Simulation summary

We ran HSE06 on an O atom (bonded to 3 Zr at 2.04 to 2.23 Å; 2.0 Å from the defect's centre; 1.0 Å into the amorphous ZrO2 from the interface) at an O vacancy (charge +2; 1.8 Å into the amorphous ZrO2 from the interface) in a stack of all-amorphous ZrO₂-on-Al₂O₃ stack (remark: one small model of the interface; includes a wider rearrangement of the stack) and found that its intrinsic-atomic-orbital (IAO) charge of O (ground state) is -0.80 e.